DFT results

At the DFT (LDA) level, a sheet of Bi3SbTe6 shows an energy of formation of -0.1 eV per atom.